Ga2Ru (space group Fddd, No. 70), cell parameters taken from RuAl2
functional: HSE06 hybrid DFT
calculated band gap: 0.51 eV
expt.: unstrained Ga2Ru (Fddd): band gap = 0.42 eV (thermal gap)